{"formula": "BaBe(AsO4)F", "sg": "Cc", "case": "(010) surface, atoms: as cut", "xc": "r²SCAN+rVV10", "semilocal ionisation energy [eV]": 7.71, "semilocal electron affinity [eV]": 2.26}
{"formula": "YMnIr", "sg": "P1", "xc": "DFT-r2SCAN", "volume [Å³/atom]": 18}
{"formula": "CaIn2O4", "sg": "Pnma", "xc": "DFT-r2SCAN", "magnetic moment [μB/atom]": 0.0}
{"formula": "Sr24Sn3SiO32", "sg": "Pm-3m", "xc": "DFT-r2SCAN", "electronic permittivity by r2SCAN": 3.35}
{"formula": "Ba7GeTa16O48", "sg": "P31m", "xc": "DFT-PBEsol", "shear modulus [GPa]": 33, "Young's modulus [GPa]": 88}
{"formula": "AgSbSe", "sg": "Pnma", "xc": "HSE06 with spin-orbit coupling where it matters, averaged at 300 K, over all directions", "mean hole mass in HSE06 [mₑ]": 0.35}
{"formula": "BaIn2 (011)", "sg": "Imma", "xc": "DFT-r2SCAN", "adsorption energy of whole NH3 in r2SCAN [eV]": -0.62}
{"formula": "La2O", "sg": "P-3m1", "xc": "DFT-r2SCAN", "volume [Å³/atom]": 25}